- 4H-SiC [P63mc], Ba on C's site, 4H polytype, hexagonal (h) C site, charge +2, 2 unpaired electrons, no free-carrier scattering, 1e20 defects/cm³, averaged over directions: r²SCAN + T-matrix and Boltzmann transport (remark: this method missed its lab check on dopants that give free carriers; the defect's scattering is probably a little low; leaves out scattering by the defect's spin or reorientation) thermal conductivity (lattice part, 200 K) 177 W/(m·K), thermal conductivity (lattice part, 400 K) 106 W/(m·K), thermal conductivity (lattice part, 600 K) 79.6 W/(m·K)
- wurtzite GaN [P63mc], Pt on Ga's site, charge -1, 2 unpaired electrons, no free-carrier scattering, 1e20 defects/cm³, averaged over directions: r²SCAN + T-matrix and Boltzmann transport (remark: this method missed its lab check on dopants that give free carriers; the defect's scattering is probably a little low; leaves out scattering by the defect's spin or reorientation) thermal conductivity (lattice part, 200 K) 80.0 W/(m·K), thermal conductivity (lattice part, 400 K) 55.8 W/(m·K), thermal conductivity (lattice part, 600 K) 44.3 W/(m·K)
- cubic indium monophosphide [F-43m], platinum interstitial, charge state 0, 1×10²⁰ defects per cm³: HSE06 (partly with r²SCAN force constants) + T-matrix and Boltzmann transport (remark: the same calculation in r2SCAN missed its lab check; from a small supercell, whose images affect the defect strongly; rough, as an atom is too loosely held to be harmonic) thermal conductivity (lattice part, 200 K) 16.4 W/(m·K), thermal conductivity (lattice part, 400 K) 11.1 W/(m·K), thermal conductivity (lattice part, 600 K) 8.54 W/(m·K)